First-principles data

1T-TiSe2 (space group P-3m1), +3% shear strain between [1-100] and [0001]; PBEsol+DMFT; largest lasting magnetic moment of any d shell in the paramagnetic regime: 0.035 μB; largest instantaneous d-shell magnetic moment: 1.470 μB; quasiparticle mass renormalization: 1.097